Within DFT-PBEsol, monoclinic ordered LiBa0.5Ca0.5H3 in Cm is found to have a total (electronic + ionic) dielectric constant ε_0 for screening of a point charge of 25.5. Within DFT (r2SCAN), Li4OsH6 in R-3c is found to have a total (electronic + ionic) dielectric constant ε_0 for screening of a point charge of 11.2. tetragonal Ba3SiO5 in I4/mcm was studied in DFT (r2SCAN), where its total (electronic + ionic) dielectric constant ε_0 for screening of a point charge equals 22.7.